Simulation summary

| formula | space group | case | theory | remark | defect formation energy [eV] |
|---|---|---|---|---|---|
| 3R-NbS2 | - | neutral S vacancy (VS), site 3a at 0 0 0.42, S-rich | r2SCAN+rVV10 | - | 2.54 |
| Bi2In4S9 | P2_1/m | neutral Bi vacancy (VBi), site 2e at 0.1 0.25 0.1, Bi-rich | r2SCAN+rVV10 | - | 3.01 |
| Ca4PtO6 | R-3c | neutral Pt vacancy (VPt), Pt-rich | DFT-r2SCAN | - | 5.94 |
| Pd5AgP | P4/mmm | neutral Pd vacancy (VPd), site 1a at 0 0 0, Pd-rich | DFT-r2SCAN | - | 1.06 |
| 2H delafossite CuGaO2 | - | neutral O vacancy (VO), O-rich | DFT-r2SCAN | - | 5.01 |
| InGaN2 | I-42d | neutral In vacancy (VIn), In-rich | DFT-r2SCAN | - | 6.08 |
| beta-FeSe | P4/nmm | neutral Se vacancy (VSe), Se-rich | r2SCAN+rVV10 | - | 3.70 |
| Heusler Ni2TiGa | Fm-3m | neutral Ga vacancy, Ga-rich | DFT-r2SCAN | ends as Ni on Ga's site beside a vacancy of Ni | 1.68 |
| Hf3ZrO8 | I-42m | neutral O vacancy (VO), site 8i at 0.25 0.25 0.1, O-rich | DFT-r2SCAN | Another defect let the crystal relax to a form that is 22 meV per atom lower, so the crystal is unstable at 0 K, and these numbers are for the undistorted form | 6.35 |
| Cd2TeSe | P-4m2 | neutral Te vacancy (VTe), Te-rich | r2SCAN+rVV10 | - | 2.70 |
| BiTi8O7 | Cmmm | neutral O vacancy (VO), site 4j at 0 0.18 0.5, O-rich | DFT-r2SCAN | - | 5.83 |
| Pb3Pa2Se8 | C2/m | neutral Se vacancy (VSe), site 4i at 0.36 0 0.27, Se-rich | r2SCAN+rVV10 | - | 2.16 |
| MnP-type RhSb | - | neutral Sb vacancy (VSb), Sb-rich | DFT-r2SCAN | - | 2.08 |
| Sr6YFe(BO3)6 | R-3 | neutral B vacancy (VB), B-rich | r2SCAN+U | - | 9.02 |
| BaAlGe | P-6m2 | neutral Al vacancy (VAl), Al-rich | DFT-r2SCAN | - | 0.83 |
| YB4 | P4/mbm | neutral B vacancy (VB), site 8j at 0.04 0.18 0.5, B-rich | DFT-r2SCAN | - | 2.91 |
| LaCrGe3 | P6_3/mmc | neutral Cr vacancy (VCr), Cr-rich | DFT-r2SCAN | - | 0.65 |
| La4ZnGa3 | I4/mmm | neutral La vacancy (VLa), La-rich | DFT-r2SCAN | - | 2.29 |
| Sr2SnS3F2 | Pnma | neutral F vacancy (VF), F-rich | DFT-r2SCAN | - | 5.99 |
| M-type GdTaO4 | - | neutral Ta vacancy (VTa), Ta-rich | DFT-r2SCAN | - | 14.40 |
| ZnPtF6 | R-3 | neutral Zn vacancy (VZn), Zn-rich | DFT-r2SCAN | - | 7.59 |
| BaSrTa2O7 | Immm | neutral O vacancy (VO), site 4h at 0 0.21 0.5, O-rich | DFT-r2SCAN | - | 5.75 |
| C14H8Cu2N6O | C2/c | neutral C vacancy (VC), site 8f at 0.24 0.24 0.17, C-rich | r2SCAN+rVV10 | - | 0.47 |
| monoclinic Cr3Se4 | C2/m | neutral Cr vacancy, site 2a at 0 0 0, Cr-rich | DFT-r2SCAN | - | 0.62 |